[PBEsol at r2SCAN's lattice] alpha-Al2O3 in R-3c, vacancy of O next to interstitial H, charge -3, C1 symmetry: minimum H-Al bond distance at the defect site = 1.624 Å